Computed values

cubic PdS2 (Fd-3m) by r2SCAN+rVV10 → shear modulus G 24 GPa, Young modulus 62 GPa